Simulation summary

According to DFT (r2SCAN), In$_5$Sn$_3$ (Cmcm) has a volume per atom of 32 A^3/atom.